First-principles data

1. trigonal Ge2Bi2S5 (P-3m1, #164), +2.4% biaxial strain in the (0001) plane, other dimensions held: rev-vdW-DF2 calculated smallest valence-to-conduction band gap at the same k-point 0.676 eV